Computed values

crystal; space group; system; method; D(E) averaged from about 0.2 eV below to about 0.2 eV above E_F [states/eV per atom]
TaZrN2 (10-10) surface; P-3m1; film 5.2 angstroms in thickness; optB88-vdW; 0.707